Computed values

## TiHf2NbC4 (Pmm2, No. 25)
DFT-HSE06 results
formation energy from the elements: -0.95 eV per atom

## MnCr2CuN (P4/mmm, No. 123)
DFT (LDA) results
remark: doubtful: it includes the strain energy of another functional's geometry
formation energy from the elements: -0.04 eV per atom

## Cu4SiGeS6 (Cm, No. 8)
DFT-r2SCAN results
formation energy from the elements: -0.49 eV per atom

## BaCuSn3 (I4mm, No. 107)
optB88-vdW results
formation energy from the elements: -0.43 eV per atom

## BeCdGe2Sb4 (I-4, No. 82)
DFT-HSE06 results
formation energy from the elements: 0.01 eV per atom

## HfIr2B2 (I4/mmm, No. 139)
DFT (LDA) results
formation energy from the elements: -0.69 eV per atom

## AuB4 (R-3m)
MACE-MPA-0 (machine-learned potential) results
formation energy from the elements: 0.34 eV per atom

## FrGaTe2 (P63/mmc)
DFT-r2SCAN results
formation energy from the elements: -0.54 eV per atom

## CsLiZn2P2 (P-3m1, No. 164)
WC results
remark: doubtful: it includes the strain energy of another functional's geometry
formation energy from the elements: -0.46 eV per atom

## ScCuSe2 (R-3m, No. 166)
DFT-HSE06 results
formation energy from the elements: -1.27 eV per atom

## Mg5ZnTe2SSe3 (P1, No. 1)
DFT-r2SCAN results
formation energy from the elements: -1.25 eV per atom

## Sr2AuSb (P4/mmm)
DFT-PBEsol results
formation energy from the elements: -0.83 eV per atom

## Zr7NbPd2 (Amm2, No. 38)
DFT-r2SCAN results
formation energy from the elements: -0.24 eV per atom

## CdGe2Br6 (C2/m, No. 12)
DFT (LDA) results
formation energy from the elements: -0.93 eV per atom

## BaMgS2O8 (P-3m1, No. 164)
MACE-MPA-0 (machine-learned potential) results
formation energy from the elements: -2.27 eV per atom

## HgMg3Te3Se (R3m, No. 160)
LAK results
formation energy from the elements: -0.81 eV per atom